Within r2SCAN+U, Ba2MgFe2B2P4O18 (space group P1) is found to have a ΔE_f of -2.65 eV/atom.
Within DFT (r2SCAN), Nb4CoAs (space group P4/mcc) is found to have a ΔE_f of -0.31 eV/atom.
Within DFT (r2SCAN), YPdGe2 (space group Cmcm) is found to have a ΔE_f of -0.76 eV/atom.
Within DFT (r2SCAN), Ca2Rh2Cd (space group Immm) is found to have a ΔE_f of -0.43 eV/atom.
C23H16O (space group P-1) was studied in r2SCAN+rVV10, where its ΔE_f equals -0.02 eV/atom.
Within DFT (r2SCAN), Ca14Zn4Al12O35 (space group F23) is found to have a ΔE_f of -3.04 eV/atom.
D019 NbCo3 was studied in DFT (r2SCAN), where its ΔE_f equals -0.02 eV/atom. In experiments on NbCo3 (phase not stated), the formation enthalpy is -14.1 kcal/mol (298 K).
Within r2SCAN+rVV10, PdClF3 (space group P1) is found to have a ΔE_f of -1.16 eV/atom.